First-principles data

Compound & Symmetry & Method & Lowest ω_opt(Γ) (< 0 if imaginary) [cm-1] \\
\hline
Pb2CaTe3 & Immm, #71 & PBEsol & 37.71 \\